r²SCAN ΔSCF predicts that Sc on Hf's site next to interstitial Cu in monoclinic HfO2 in P21/c (charge 0, atom: O with 1 Cu at 2.05 Å, 3 Hf at 2.18 to 2.28 Å and 1 Sc at 2.28 Å, 2.0 Å from the defect) (remark: such values missed their lab check) has an O 1s binding energy shift with respect to the corresponding site in the pristine bulk of 0.06 eV, an O 1s core-level binding energy shift relative to the average over O sites in the perfect crystal of 0.30 eV, an initial-state contribution to the O 1s core-level shift relative to the same site in the perfect crystal of 0.23 eV and a final-state term of the O 1s CLS (referenced to the equivalent site in the defect-free bulk) of -0.17 eV.